1. α-cristobalite SiO₂(101) surface with 2.4 OSi(CH3)3 and 2.4 OH groups per nm², O atom (in C4H8O; bonded to C, and to Si of the surface) of reacted butanal (turned into C5H11O (with CH3 from the slab, on Si)), adsorption density 0.61 nm⁻²: r²SCAN ΔSCF on r²SCAN+rVV10 geometries (remark: its lab check passed, but had no case like this; one of several forms of this termination; other products may be lower) O 1s XPS peak position on a binding-energy scale zeroed at the adsorbate-free surface's vacuum level and calibrated with one measured line 536.49 eV, XPS chemical shift of O 1s from the substrate component -0.77 eV, O 1s initial-state shift vs. the substrate line -0.56 eV, O 1s XPS shift due to final-state effects, measured from the substrate's own peak -0.21 eV
2. B2 NiAl (Pm-3m): r²SCAN+rVV10 relative change in optimized cell volume vs. vdW-DF2-B86R (rev-vdW-DF2) -2.4 %
3. substitutional W at the Si site 3.0 Å below the Co/Si-terminated CoSi(100) surface: r²SCAN+rVV10 on rescaled rev-vdW-DF2 geometries (remark: the same calculation in rev-vdW-DF2 missed its lab check on pure metals; the slab may have a lower magnetic state; the clean slab may be magnetic) formation energy of substitutional W on the Si site (referenced to the elemental solids) 2.34 eV
4. excess Ti atom in non-crystalline W₂C, initially placed in the largest voids and relaxed, averaged over sites: r2SCAN meta-GGA (remark: a learned potential made the glass) Bader charge of Ti at the saddle point of the lowest-barrier hop 1.34 e, volume assigned to titanium by Bader partitioning at the transition state of the lowest-activation-energy hop 8.9 Å3, Ti magnetic moment at the saddle point of the easiest hop 0.0 μ_B, closest-atom distance from Ti at the transition state of the lowest-barrier diffusion hop 2.08 angstrom